Compound, Symmetry, Functional, Result
Au₃FePd₆, P2₁/m, DFT (r2SCAN), "electrons per atom (filled shells, Fe 3d) 6.3; band centre from the Fermi level (filled shells, Fe 3d) -4.14 eV; electrons per atom (filled shells, Pd 4d) 9.4; band centre from the Fermi level (filled shells, Pd 4d) -2.52 eV; electrons per atom (filled shells, Au 5d) 9.7; band centre from the Fermi level (filled shells, Au 5d) -4.10 eV"
Ag₂CaGe, Cmc2₁, DFT (r2SCAN), formation energy -0.31 eV/atom
CaO₁₂S₃Sn, R3c, DFT (r2SCAN), electron mass (in the ab plane) 0.51 m_e; electron mass (along c) 0.40 m_e
CsNbS₄Sr, P2₁/m, r²SCAN+rVV10, electron mass (along b) 0.77 m_e; electron mass (at 8° from [10−1]) 2.3 m_e; electron mass (at 10° from [101]) 3.8 m_e